Hf3Fe2Ni (space group P4/mmm) by HSE06 → density of states within about 0.4 eV of the Fermi level 0.502 states/eV per atom